Calculated properties

| Formula | Space group | Method | Remark | Average volume per atom [Å³/atom] |
|---|---|---|---|---|
| MoNi2Zn | P4/mmm | PET-OMat-S (machine-learned potential) | - | 12.6 |
| cubic Fe₃MnTe₄ | P4̄3m | MACE-MPA-0 (machine-learned potential) | not the ground state | 24.6 |
| monoclinic CsI₂ | C2/m | HSE06 | - | 59.7 |
| BaLiCuAs2 | P4/nmm | HSE03 | - | 21.0 |
| tetragonal GaPtSi | P4/nmm | PET-OMat-S (machine-learned potential) | - | 17.3 |
| rhombohedral CsF₆In₂K | R3 | vdW-DF | - | 21.5 |
| LaY3Bi2AsTe | C2/m | PBEsol | - | 29.3 |
| orthorhombic Pd₄Pt₅ | Immm | r2SCAN | - | 15.1 |
| monoclinic Mg₆SSeTe₄ | Cm | PET-OMat-S+D3(BJ) (machine-learned potential) | - | 29.7 |
| trigonal CeCs₂I₆ | P3̄m1 | PBEsol | - | 44.7 |
| orthorhombic Ir₅PtSc₆ | Cmmm | r2SCAN | - | 16.7 |
| orthorhombic Pb₂SeTe | Pmm2 | PBEsol | - | 31.3 |
| orthorhombic Co₅NiSi₆Zr | Cmm2 | MACE-MPA-0 (machine-learned potential) | - | 12.1 |
| Au3Ag7 | C2/m | PET-OMAD-S (machine-learned potential) | - | 16.7 |
| trigonal AlIn₃Sb₄ | P3m1 | PET-OMAD-S (machine-learned potential) | - | 33.1 |
| monoclinic CuMnSe₄SnZn | C2 | PBEsol | - | 24.0 |